Computed values

PBEsol on HSE06 geometries run on β-Ga₂O₃, Mo replacing Ga, charge +1, spin 1, on the Ga site with 6 O at a mean 2.00 Å, about C1 symmetry, nucleus: Mo with 6 O at 1.94 to 2.11 Å, part of the defect and with the most spin (remark: transition-metal guests' couplings missed their lab check; the orbital term is left out, and may be large) finished: ⁹⁵Mo Fermi contact coupling = 55.2 MHz, molybdenum-95 axial hyperfine coupling b (A∥ = a + 2b) = -15.5 MHz
PBEsol on HSE06 geometries run on 3C-SiC (F-43m), Mo on Si's site, 3C polytype, charge +1, spin 1/2, about D2d symmetry, nucleus: Mo with 4 C at 1.98 Å, part of the defect and with the most spin (remark: transition-metal guests' couplings missed their lab check; the orbital term is left out, and may be large) finished: ⁹⁵Mo Fermi contact coupling = 37.5 MHz, molybdenum-95 axial hyperfine coupling b (A∥ = a + 2b) = 25.7 MHz
PBEsol on HSE06 geometries run on α-GaN, Mo at an interstitial site, charge +3, spin 3/2, about Cs symmetry, nucleus: Mo with 6 N at 2.04 to 2.45 Å and 5 Ga at 2.44 to 2.69 Å, part of the defect and with the most spin (remark: transition-metal guests' couplings missed their lab check; the orbital term is left out, and may be large) finished: ⁹⁵Mo Fermi contact coupling = 48.7 MHz, molybdenum-95 axial hyperfine coupling b (A∥ = a + 2b) = -1.09 MHz